Calculated properties

TiGePTe2 (space group R3m) by rev-vdW-DF2 -> electronic DOS in a window of about ±0.2 eV centered on the Fermi energy 0.437 states/eV per atom